DFT results

formula, space group, functional, clamped-ion permittivity ε_∞ used for AMSET transport calculations
AlSiCN, "P3m1, no. 156", perturbation theory (r²SCAN), 5.4
SiTeS, P21/c, perturbation theory (r²SCAN), 5.1
Cd2OS, "I-42d, no. 122", perturbation theory (r²SCAN), 6.1
Ga3O3(AsO4), R3m, perturbation theory (r²SCAN), 3.5